Calculated properties

* GaCu8 (#139): hybrid DFT (HSE06) mean atomic volume 12.3 Å^3/atom
* HfCaGeO5 (#15), +1% biaxial strain in the (001) plane: DFT-PBEsol mean atomic volume 13.4 Å^3/atom
* GaB2N2P (I-4m2): TM mean atomic volume 9.6 Å^3/atom
* NbPt2Ag (P4/mmm): hybrid DFT (HSE06) mean atomic volume 16.3 Å^3/atom